Simulation summary

Task: estimate the r2SCAN meta-GGA result for the (102) surface of Ag4Cd2Al3 (space group Amm2).
Answer: surface energy 0.66 J/m²

Q: What does r2SCAN meta-GGA give for a (331)-oriented surface of MgCr2O4 (magnesium chromium oxide) (space group Fd-3m)?
A: The surface energy is 2.25 J/m².